Calculated properties

formula  space group  functional  result
AcRu₂B₂ (actinium ruthenium boride)  Fddd  r2SCAN meta-GGA  actinium 6d occupation number per atom 1.9; mean energy of the filled actinium 6d states measured from the Fermi level -3.11 eV; actinium 5f occupation number per atom 0.5; mean energy of the filled actinium 5f states measured from the Fermi level -2.86 eV; ruthenium 4d occupation number per atom 7.2; mean energy of the filled ruthenium 4d states measured from the Fermi level -2.43 eV
Hg(ClO₄)₂·6H₂O  P3̄m1  r2SCAN+rVV10  calculated E_g^dir 4.24 eV; calculated E_g (with SOC) 4.13 eV
Sr4Ir  I41/amd  r2SCAN meta-GGA  total DOS at the Fermi energy calculated with SOC 0.63 per eV per atom
CaCo12O19  P63/mmc  r2SCAN+U  V_zz(Ca) -3.73 ×10²¹ V/m²; Ca quadrupolar asymmetry parameter η_Q 0.00; abs(C_Q) for Ca 3.68 MHz; highest NQR transition frequency for Ca 0.788 MHz